Computed values

We ran DFT (PBE) on Ba substituting for Sr in SrGa2 (P6/mmm) (1 in 8) and found that its substitution energy E$_{sub}$ is 0.09 eV.